| Crystal | System | Method | Remark | (0/−2) charge transition level below the CBM [eV] | (0/−1) charge transition level below the CBM [eV] | (−1/−2) charge transition level below the CBM [eV] |
|---|---|---|---|---|---|---|
| interstitially incorporated O₂ molecule in underdense amorphous InGaZnO₄ (density 5.24 g cm⁻³) | void-adjacent site where it sits as triplet O₂ in charge state 0, neither O bonded to a metal | HSE06 | a learned potential made the glass; not checked against measurements, and a related check on crystals missed; one site in one model; includes a lasting rearrangement of the glass | 0.67 | 0.38 | 0.95 |